At the DFT-r2SCAN level, HfZrCoAs [P21/m] shows a volume of 17 Å³/atom.

According to DFT-r2SCAN, Mg16HfAl12 [R3m] has a volume of 19 Å³/atom.

According to DFT-r2SCAN, La8Co3 [R-3] has a volume of 31 Å³/atom.

According to DFT-r2SCAN, Hf3IrC [Cmcm] has a volume of 17 Å³/atom.